Calculated properties

| compound | space group | system | functional | S (n-type, 10²⁰ cm⁻³, 300 K, constant τ) [μV/K] | Seebeck coefficient at 300 K and a hole concentration of 10²⁰ cm⁻³ in the constant relaxation time approximation [μV/K] |
|---|---|---|---|---|---|
| Sb4Te2Se | R-3m | temperature: 300, doping: 20 | a constant relaxation time in LDA with spin-orbit coupling | -108 | 79 |